Calculated properties

Cs4P2O7 (space group Cm) was studied in r²SCAN, where its volume equals 20 Å³/atom. Within r2SCAN+rVV10, KSnP (space group P63mc) is found to have a heat of formation of -0.5 eV/atom. Within r2SCAN+U, Pr6Ni4O13 (praseodymium nickel oxide) (space group Amm2) (remark: 4f moments left out) is found to have a maximum local moment m_max of 1.60 Bohr magnetons, a magnetization of 0.00 T and an energy of the lowest non-ferromagnetic order relative to the ferromagnetic state of -111.4 meV per magnetic atom. Within r²SCAN, Ag2SrTa2O7 (silver strontium tantalum oxide) (space group C2/m) is found to have a G of 57.5 GPa and an elastic modulus (E) of 151 GPa. Within HSE06, Cs2AuI7 (cesium gold iodide) (space group I4/mmm) is found to have a calculated E_gap of 1.2 eV. Within r2SCAN+U, MoO2 (space group Pbcn) is found to have a calculated E_gap of 0.0 eV. Within G0W0 from r2SCAN (with r2SCAN's spin-orbit coupling added), vacancy-ordered double perovskite Cs2TeCl6 is found to have a calculated direct QP gap (G₀W₀+SOC) of 4.53 eV and a calculated energy difference between the lowest direct and fundamental quasiparticle gaps (G₀W₀ including spin–orbit coupling) of 0.24 eV. Ag2SrO2 (silver strontium oxide) (space group I41/amd) was studied in r²SCAN, where its G equals 21 GPa and its elastic modulus (E) equals 58 GPa.